Computed values

2H-SiC (space group P63mc), V substituting for Si, 1 in 18
functional: r2SCAN meta-GGA
total spin moment per cell: 0.999 Bohr magnetons
largest atomic spin magnetic moment: 0.984 Bohr magnetons